First-principles data

We ran r²SCAN on tetragonal Nb₅W₂ (I4/mmm, tetragonal) and found that its bulk modulus is 207 GPa.
When orthorhombic La₂Al₂Sn (Cmcm, orthorhombic) is calculated with r²SCAN, the bulk modulus is 62 GPa.